Simulation summary

Formula & System & Method & Remark & Result \\
\hline
Ag diffusion along the Rh(111)/Ti-terminated TiN(111) coincidence interface & coincidence-site match of 16:13 surface cells, θ = 13.9°, TiN strain -0.4%, -0.4% & DFT (PBEsol) & the same calculation in r2SCAN missed its lab check; an idealized interface; metastable, as the host can rebuild around the defect & Em of the Ag–vacancy complex on Rh sites, ∥ [-101] 2.00 eV; Em of the Ag–vacancy complex on Rh sites, ∥ [1-21] 2.00 eV \\
volume diffusion of silver in rhodium & - & DFT (PBEsol) & the same calculation in r2SCAN missed its lab check & vacancy-mediated migration barrier of substitutional Ag on Rh sites, as an Ag–vacancy pair 1.98 eV \\